| Compound | Space group | Functional | Result |
|---|---|---|---|
| tetragonal Pt3CoLa2Ge4 | P-4m2 | r2SCAN | C11 202 GPa; C12 69.6 GPa; C13 108 GPa; C33 185 GPa; C44 63.2 GPa; C66 36.8 GPa |
| Ca3Mn2O7 | I4/mmm | r²SCAN+U | C11 333 GPa; C12 85.3 GPa; C13 97.1 GPa; C33 315 GPa; C44 97.6 GPa; C66 102 GPa |
| monoclinic CrSrF4 | C2/c | r²SCAN+U | C11 145 GPa; C12 31.5 GPa; C13 36.5 GPa; C22 82.7 GPa; C23 39.4 GPa; C33 70.5 GPa |
| monoclinic Al2Pd4La3 | C2/m | r2SCAN | C44 32.6 GPa; C55 22.6 GPa; C66 14.2 GPa; C15 -3.4 GPa; C25 -7.3 GPa; C35 8.9 GPa |